First-principles data

* Ge2SSe [Amm2]: rVV10 (remark: doubtful) hole mass (harmonic mean over directions) 0.147 m_e
* high quartz (SiO2), +4.5% (0001) biaxial strain, out-of-plane dimension fixed: MS2 (remark: doubtful) hole mass (harmonic mean over directions) 2.782 m_e